DFT results

A neutral hydrogen vacancy defect in Ni2H (P-3m1, #164) (cell size N_atoms = 27) was studied in PBEsol, where its density of states within about 0.4 eV of the Fermi level equals 1.426 states/eV per atom, its spin polarisation near the Fermi level equals -25.73 %, its net spin moment of the cell equals 3.881 μB and its largest spin moment on one atom equals 0.296 μB. Within r²SCAN, Ca3NTe (R-3m) is found to have a density of states within about 0.4 eV of the Fermi level of 0.361 states/eV per atom. Zn substituting for Ga in ScAuGa (P-62m) (16.7% Zn) was studied in HSE06 (remark: doubtful), where its density of states within about 0.4 eV of the Fermi level equals 0.266 states/eV per atom. MgSnIn4Se8 (R3m) was studied in HSE06, where its density of states within about 0.4 eV of the Fermi level equals 0.145 states/eV per atom.